DFT results

Task: estimate the r2SCAN meta-GGA result for the nearest metal to an H on metal at interstitial H (charge -1) in glassy InGaZnO4 (remark: such values missed their lab check, which had only other elements; a learned potential made the glass; some sites include a lasting rearrangement of the glass; most sites probably have a lower form).
Answer: average absolute ¹¹⁵In quadrupole coupling constant C_Q over 17 sites occupied by In 229 MHz, ¹¹⁵In nuclear quadrupole coupling constant C_Q (absolute value, minimum over 17 indium sites) 112 MHz, unsigned quadrupolar coupling C_Q of the ¹¹⁵In nucleus, greatest value among 17 sites where the species is In 420 MHz, site-to-site variation in the absolute ¹¹⁵In quadrupole coupling constant C_Q (1σ, 17 indium sites) 88 MHz and mean ¹¹⁵In abs(C_Q), 9 sites bonded to 4 O and 1 H 256 MHz